DFT results

| Formula | Space group | Case | Method | Remark | Result |
|---|---|---|---|---|---|
| Mg3Y4Fe2 | P2/m | - | r2SCAN | - | net moment 0.3 μB/atom |
| Mn4AuC2As | P-6m2, No. 187 | - | PBEsol+SOC | doubtful | density of states within about 0.2 eV of the Fermi level 0.496 states/eV per atom |
| KScIn2Br6 | R3 | R3 order with 60% unlike pairs | MACE-MPA-0 (machine-learned potential) | - | volume 39 Å³/atom |
| Ta5Au | C2/m, No. 12 | - | PET-OMAD-S (machine-learned potential) | without LO-TO splitting | top optical phonon 172 cm-1 |